r2SCAN run on hexagonal lanthana [P-3m1], Si_La-Ge_La complex finished: binding energy of the complex for Ge_La• + Si_La• → (Ge_La–Si_La)•• (positive if bound) = -0.10 eV, binding energy of the complex for Ge_La′ + Si_La• → (Ge_La–Si_La)× (positive if bound) = 0.68 eV, binding energy of the complex for Ge_La′′′ + Si_La• → (Ge_La–Si_La)′′ (positive if bound) = 0.64 eV